First-principles data

Within RPBE, a single Mo adatom on Co(0001) with Si in a quarter of its top layer (remark: the added element's arrangement is assumed) is found to have a nearest-neighbor Co distance at the saddle point of the minimum-barrier hop of 2.18 angstrom, a hTS of the easiest hop (zero at the clean surface's outermost atom) of 1.61 angstrom, a q_Bader at the saddle point of the easiest hop of 0.40 e and a magnitude of the adatom's Hirshfeld spin moment at the transition state of the lowest-barrier hop of 0.69 μ_B.